Computed values

Calculations on YInN2 [R-3m] with PBEsol (remark: without LO-TO splitting) yield an ω_max(Γ) of 544 cm^-1.